First-principles data

We ran r2SCAN+rVV10 on one CH4 molecule in phosphosilicate glass (P/Si molar ratio 0.125, simulated as Si32P4O74) (at rest in the deepest energy well of a single cell, centered 3.27 Å from the closest atom of the undisturbed matrix, with a closest contact of 2.67 Å between H and O) (remark: the glass is a bond-switching model) and found that its Bader charge of the molecule is 0.00 e, its longest bond length in the molecule is 1.092 Å, its largest displacement of an atom of the glass is 0.05 Å and its strain energy of the glass is 0.01 eV.
When one CO molecule in B- and P-doped silica glass with B:P:Si = 3:2:14 (simulated as Si28B6P4O75) (static, min.-energy site, 1 cell, d(center–nearest atom) = 3.03 Å in pristine glass, min. contact d(O···O) = 2.83 Å) is calculated with r2SCAN+rVV10 (remark: the glass is a bond-switching model), the Bader charge of the molecule is -0.01 e, the bond length in the molecule is 1.135 Å, the largest displacement of an atom of the glass is 0.08 Å and the strain energy of the glass is 0.01 eV.
We ran r2SCAN+rVV10 on one N2 molecule in vitreous HfO2 (at rest in the deepest energy well of a single cell, centered 1.87 Å from the closest atom of the undisturbed matrix, with a closest contact of 2.36 Å between N and O) (remark: a learned potential made the glass; bonds of the glass change; for the intact gas, which may also react with the glass) and found that its Bader charge of the molecule is -0.13 e, its bond length in the molecule is 1.113 Å, its largest displacement of an atom of the glass is 1.10 Å, its strain energy of the glass is 0.95 eV and its strain energy that stays once the gas is removed is 0.17 eV.
When one N2 molecule in vitreous SiO2 (at the saddle point of the hop through one cell's limiting aperture, a ring window of 8 Si and 8 O atoms, centered 2.04 Å from the closest atom of the undeformed glass, nearest contact N–O 2.59 Å) is calculated with r2SCAN+rVV10 (remark: a learned potential made the glass), the Bader charge of the molecule is -0.02 e, the bond length in the molecule is 1.111 Å, the largest displacement of an atom of the glass is 0.57 Å and the strain energy of the glass is 0.53 eV.